DFT results

Task: estimate the HSE06 at r2SCAN's lattice result for a N-on-O substitution (NO) in monoclinic ZrO₂ [P2₁/c] (charge state +2, 3-fold coordinated O site, C1 symmetry).
Answer: N–O bond length at the defect 1.369 Å